When free holes in AgInSeS (space group Cc, monoclinic) is calculated with HSE06+SOC, the thermopower at 600 K for a doping level of 1e+18 cm⁻³ is 611 μV/K, the thermopower at 600 K for a doping level of 1e+19 cm⁻³ is 416 μV/K, the thermopower at 600 K for a doping level of 1e+20 cm⁻³ is 240 μV/K and the thermopower at 600 K for a doping level of 1e+21 cm⁻³ is 112 μV/K. When electron carriers in AgNb(PO4)2 (space group C2/m, monoclinic) is calculated with HSE06+SOC, the thermopower at 600 K for a doping level of 1e+18 cm⁻³ is -713 μV/K, the thermopower at 600 K for a doping level of 1e+19 cm⁻³ is -515 μV/K, the thermopower at 600 K for a doping level of 1e+20 cm⁻³ is -319 μV/K and the thermopower at 600 K for a doping level of 1e+21 cm⁻³ is -138 μV/K. When holes in Be2TeSe (space group I-42d) is calculated with HSE06+SOC, the thermopower at 600 K for a doping level of 1e+18 cm⁻³ is 570 μV/K, the thermopower at 600 K for a doping level of 1e+19 cm⁻³ is 374 μV/K, the thermopower at 600 K for a doping level of 1e+20 cm⁻³ is 194 μV/K and the thermopower at 600 K for a doping level of 1e+21 cm⁻³ is 71 μV/K. When free holes in ErBi2O4Br (space group P4/mmm, tetragonal) is calculated with HSE06, the thermopower at 600 K for a doping level of 1e+18 cm⁻³ is 662 μV/K, the thermopower at 600 K for a doping level of 1e+19 cm⁻³ is 464 μV/K, the thermopower at 600 K for a doping level of 1e+20 cm⁻³ is 272 μV/K and the thermopower at 600 K for a doping level of 1e+21 cm⁻³ is 118 μV/K. When electron carriers in ordered Mg0.5Zn0.5Te (space group I-42d, tetragonal) is calculated with r2SCAN+SOC, the thermopower at 600 K for a doping level of 1e+18 cm⁻³ is -360 μV/K, the thermopower at 600 K for a doping level of 1e+19 cm⁻³ is -179 μV/K and the thermopower at 600 K for a doping level of 1e+20 cm⁻³ is -116 μV/K. When electron carriers in lithium hexafluorophosphate (space group R-3, rhombohedral) is calculated with HSE06+SOC, the thermopower at 600 K for a doping level of 1e+18 cm⁻³ is -546 μV/K, the thermopower at 600 K for a doping level of 1e+19 cm⁻³ is -349 μV/K, the thermopower at 600 K for a doping level of 1e+20 cm⁻³ is -165 μV/K and the thermopower at 600 K for a doping level of 1e+21 cm⁻³ is -46 μV/K. When holes in CsBiO2 (space group C2/c) is calculated with r2SCAN+SOC, the thermopower at 600 K for a doping level of 1e+18 cm⁻³ is 767 μV/K, the thermopower at 600 K for a doping level of 1e+19 cm⁻³ is 569 μV/K, the thermopower at 600 K for a doping level of 1e+20 cm⁻³ is 371 μV/K and the thermopower at 600 K for a doping level of 1e+21 cm⁻³ is 174 μV/K. When holes in Na(H3PO4)(HSO4) (space group P21) is calculated with r2SCAN+SOC (remark: The holes are so heavy that they may hop rather than move in bands, which the calculation assumes), the thermopower at 600 K for a doping level of 1e+18 cm⁻³ is 840 μV/K, the thermopower at 600 K for a doping level of 1e+19 cm⁻³ is 642 μV/K, the thermopower at 600 K for a doping level of 1e+20 cm⁻³ is 443 μV/K and the thermopower at 600 K for a doping level of 1e+21 cm⁻³ is 243 μV/K.